According to r²SCAN, tetragonal Ba2Ag3ZnGa4 (P-4m2, tetragonal) has a quadrupole coupling size (Zn) of 0.593 MHz and a highest NQR line (Zn) of 0.178 MHz.
According to r²SCAN+rVV10, triclinic C26H18Cl2N2Pd (P-1, triclinic) has a quadrupole coupling size (Cl) of 38.0 MHz and a highest NQR line (Cl) of 19.0 MHz.
According to r²SCAN, tetragonal HfZrSb (I4/mmm, tetragonal) has a quadrupole coupling size (Zr) of 20.4 MHz, a highest NQR line (Zr) of 5.50 MHz, a field gradient Vzz (Sb) of -2.97 ×10²¹ V/m², a field gradient's asymmetry (Sb) of 0.00, a quadrupole coupling size (Sb) of 39.0 MHz and a highest NQR line (Sb) of 11.7 MHz.
According to r²SCAN, orthorhombic ScCoSn (Pnma, orthorhombic) has a quadrupole coupling size (Co) of 49.5 MHz, a highest NQR line (Co) of 10.2 MHz, a field gradient Vzz (Sn) of 8.76 ×10²¹ V/m² and a field gradient's asymmetry (Sn) of 0.45.
At the r²SCAN+rVV10 level, monoclinic Rb2SrZn2S4 (C2/m, monoclinic) shows a quadrupole coupling size (Sr) of 61.2 MHz, a highest NQR line (Sr) of 10.2 MHz, a field gradient Vzz (Zn) of -4.43 ×10²¹ V/m², a field gradient's asymmetry (Zn) of 0.21, a quadrupole coupling size (Zn) of 13.1 MHz and a highest NQR line (Zn) of 3.88 MHz.
According to r²SCAN, CoAsTe (Pbca) has a quadrupole coupling size (As) of 154 MHz, a highest NQR line (As) of 77.3 MHz, a field gradient Vzz (Te) of 17.3 ×10²¹ V/m² and a field gradient's asymmetry (Te) of 0.45.
At the r²SCAN level, KDA (KDA) (I-42d, tetragonal) shows a quadrupole coupling size (H) of 0.029 MHz, a highest NQR line (H) of 0.023 MHz, a field gradient Vzz (As) of 1.07 ×10²¹ V/m², a field gradient's asymmetry (As) of 0.00, a quadrupole coupling size (As) of 8.04 MHz and a highest NQR line (As) of 4.02 MHz.
According to r²SCAN, CuAlHfS4 (Imma) has a quadrupole coupling size (Al) of 4.69 MHz, a highest NQR line (Al) of 1.38 MHz, a field gradient Vzz (Hf) of 5.02 ×10²¹ V/m², a field gradient's asymmetry (Hf) of 0.14, a quadrupole coupling size (Hf) of 409 MHz and a highest NQR line (Hf) of 87.5 MHz.
At the r²SCAN level, tetragonal CaLa2InC (P4/mmm, tetragonal) shows a quadrupole coupling size (La) of 151 MHz, a highest NQR line (La) of 31.9 MHz, a field gradient Vzz (In) of 0.62 ×10²¹ V/m², a field gradient's asymmetry (In) of 0.00, a quadrupole coupling size (In) of 11.5 MHz and a highest NQR line (In) of 1.92 MHz.
At the r²SCAN level, Sc2NiCu (P4/mmm) shows a quadrupole coupling size (Ni) of 0.452 MHz, a highest NQR line (Ni) of 0.226 MHz, a field gradient Vzz (Cu) of -0.14 ×10²¹ V/m², a field gradient's asymmetry (Cu) of 0.00, a quadrupole coupling size (Cu) of 0.738 MHz and a highest NQR line (Cu) of 0.369 MHz.
At the r²SCAN level, orthorhombic BaNiAl4 (Cmcm, orthorhombic) shows a quadrupole coupling size (Ni) of 4.58 MHz and a highest NQR line (Ni) of 2.31 MHz.
At the r²SCAN+rVV10 level, trigonal CsTlTiI6 (P312, trigonal) shows a quadrupole coupling size (I) of 478 MHz and a highest NQR line (I) of 139 MHz.
According to r²SCAN, orthorhombic ordered Sr0.5Ca0.5TiO3 (Pmc21, orthorhombic) has a quadrupole coupling size (Ca) of 1.28 MHz, a highest NQR line (Ca) of 0.273 MHz, a field gradient Vzz (Ti) of 0.54 ×10²¹ V/m², a field gradient's asymmetry (Ti) of 0.15, a quadrupole coupling size (Ti) of 3.24 MHz and a highest NQR line (Ti) of 0.694 MHz.
At the r²SCAN level, rhombohedral PbMg(BO3)2 (R-3, rhombohedral) shows a quadrupole coupling size (O) of 5.17 MHz and a highest NQR line (O) of 1.42 MHz.
At the r²SCAN+rVV10 level, K2NaPmBr6 (P21/c) shows a quadrupole coupling size (Na) of 0.420 MHz and a highest NQR line (Na) of 0.224 MHz.
According to r²SCAN, rhombohedral Li3CeS3 (R-3, rhombohedral) has a quadrupole coupling size (S) of 2.48 MHz and a highest NQR line (S) of 1.28 MHz.